Simulation summary

magnesium chromate(VI) (space group R-3c, No. 167) by r2SCAN meta-GGA => incompressibility 88 GPa
ZnBeSe2 (space group Pm, No. 6) by r2SCAN meta-GGA => volume 19.9 Å3/atom